According to binary-encounter-Bethe (BEB) theory on G0W0 levels//ωB97X-D3(BJ), gaseous 1,3-C4H6 (name: 1,3-butadiene) (remark: this method missed its lab check) has a peak total electron-impact ionization cross section of 10.3 Å². According to binary-encounter-Bethe (BEB) theory on Hartree-Fock orbitals with an ωB97M-V threshold, gaseous CHBr2 (name: dibromomethyl radical) (remark: this method missed its lab check) has a peak total electron-impact ionization cross section of 10.0 Å². According to binary-encounter-Bethe (BEB) theory on Hartree-Fock orbitals with an ωB97M-V threshold, gaseous GeEtCl2 (name: dichloro(ethyl)germanium) (remark: this method missed its lab check) has a peak total electron-impact ionization cross section of 14.7 Å². According to binary-encounter-Bethe (BEB) theory on G0W0 levels//ωB97X-D3(BJ), gaseous SiMe2(NiPr2) (name: (diisopropylamido)dimethylsilicon) (remark: this method missed its lab check) has a peak total electron-impact ionization cross section of 30.6 Å². According to binary-encounter-Bethe (BEB) theory on G0W0 levels//ωB97X-D3(BJ), gaseous CuCl(C2Me2) (name: (2-butyne)chlorocopper) (remark: not checked against measurements) has a peak total electron-impact ionization cross section of 16.0 Å² and an electron energy at the peak of the ionization cross section of 90 eV. According to binary-encounter-Bethe (BEB) theory on G0W0 levels//ωB97X-D3(BJ), gaseous BiBr3 (name: bismuth tribromide) (remark: this method missed its lab check) has a peak total electron-impact ionization cross section of 17.9 Å². According to binary-encounter-Bethe (BEB) theory on Hartree-Fock orbitals with an ωB97M-V threshold, gaseous TeBr (name: tellurium monobromide) (remark: this method missed its lab check) has a peak total electron-impact ionization cross section of 9.27 Å². According to binary-encounter-Bethe (BEB) theory on G0W0 levels//ωB97X-D3(BJ), gaseous SiBrI2 (name: bromodiiodosilyl radical) (remark: this method missed its lab check) has a peak total electron-impact ionization cross section of 18.8 Å². According to binary-encounter-Bethe (BEB) theory on Hartree-Fock orbitals with an ωB97M-V threshold, gaseous SbO(OH)2 (name: dihydroxooxoantimony) (remark: this method missed its lab check) has a peak total electron-impact ionization cross section of 8.21 Å². According to binary-encounter-Bethe (BEB) theory on G0W0 levels//ωB97X-D3(BJ), gaseous Ir(NH2) (name: amidoiridium) (remark: not checked against measurements) has a peak total electron-impact ionization cross section of 11.2 Å² and an electron energy at the peak of the ionization cross section of 66 eV. At the binary-encounter-Bethe (BEB) theory on Hartree-Fock orbitals with an ωB97M-V threshold level, gaseous SiMe(OEt)2 (name: diethoxo(methyl)silicon) (remark: this method missed its lab check) shows a peak total electron-impact ionization cross section of 19.1 Å². At the binary-encounter-Bethe (BEB) theory on Hartree-Fock orbitals with an ωB97M-V threshold level, gaseous W(O)Et4 (name: tetraethyloxotungsten) (remark: not checked against measurements) shows a peak total electron-impact ionization cross section of 28.0 Å² and an electron energy at the peak of the ionization cross section of 76 eV. According to binary-encounter-Bethe (BEB) theory on G0W0 levels//ωB97X-D3(BJ), gaseous SiCl2 (name: silicon dichloride) (remark: this method missed its lab check) has a peak total electron-impact ionization cross section of 10.2 Å². According to binary-encounter-Bethe (BEB) theory on G0W0 levels//ωB97X-D3(BJ), gaseous RuCl(NH2) (name: amidochlororuthenium) (remark: not checked against measurements) has a peak total electron-impact ionization cross section of 12.6 Å² and an electron energy at the peak of the ionization cross section of 72 eV. According to binary-encounter-Bethe (BEB) theory on G0W0 levels//ωB97X-D3(BJ), gaseous BO(OH) (name: hydroxooxoboron) (remark: this method missed its lab check) has a peak total electron-impact ionization cross section of 4.93 Å². According to binary-encounter-Bethe (BEB) theory on Hartree-Fock orbitals with an ωB97M-V threshold, gaseous AlCl(OtBu) (name: (tert-butoxo)chloroaluminium) (remark: this method missed its lab check) has a peak total electron-impact ionization cross section of 17.5 Å². At the binary-encounter-Bethe (BEB) theory on Hartree-Fock orbitals with an ωB97M-V threshold level, gaseous Cu(OH)(iPr-amd) (name: (N,N'-diisopropylacetamidinato)(hydroxo)copper) (remark: not checked against measurements) shows a peak total electron-impact ionization cross section of 27.5 Å² and an electron energy at the peak of the ionization cross section of 83 eV.